wolframite-type ScNbO4 in P2/c, +2% biaxial strain in the (001) plane
functional: DFT-r2SCAN
remark: without LO-TO splitting
highest phonon wavenumber at q = 0 (without LO–TO splitting): 800 cm^-1

Pt3Mg in Cmmm
functional: PET-OMat-S (machine-learned potential)
Voigt–Reuss–Hill shear modulus: 63.53 GPa
VRH Young's modulus: 170.3 GPa
ν (Hill average): 0.341
isotropic aggregate VP: 4.028 km s⁻¹
isotropic aggregate VS: 1.980 km s⁻¹
θD from the mean sound velocity: 264.8 K